DFT results

Mg$_3$Nb$_6$O$_{11}$ in P-3m1 ((10-10)-plane biaxial strain: +0.75%) was studied in HSE06, where its calculated electronic band gap equals 1.19 eV.

Within PET-OMat-S (machine-learned potential), ZrOs$_2$Sn in Fm-3m (remark: without LO-TO splitting) is found to have a highest optical phonon frequency at Γ of 195 1/cm.

Within HSE06, Mo$_4$Rh$_8$Co$_3$Ni in Cm is found to have a density of states within about 0.4 eV of the Fermi energy of 0.423 states/eV per atom, a spin polarization P close to the Fermi level of 18.16 % and a highest spin moment of any atom of 2.239 Bohr magnetons.

Within AM05, Sr$_2$WAgO$_6$ in C2/m (remark: doubtful: it includes the strain energy of another functional's geometry) is found to have a formation enthalpy of -2.20 eV per atom.